hydroxylated (0001) surface of wurtzite ZnO with 5.6 bridging OH groups per nm², F atom (bonded to Zn of the surface) of reacted ClF3 (split into ClF2 (on O and Zn) and F (on Zn)), coverage = 0.92/nm2
functional: r²SCAN+rVV10
remark: the slab has an unscreened polarization field; other products may be lower
F–Zn(surf) bond length: 2.05 Å
height z (z = 0 at the top heavy atom of the adsorbate-free surface): 0.0 Å